Within HSE06+D3, monoclinic Cd5H2F12 in C2/m, No. 12 is found to have a computed least direct gap of 5.82 eV, a computed band gap with spin-orbit coupling of 5.45 eV, a density of 5.46 g/cm³ and an energy above competing phases of 37 meV/atom.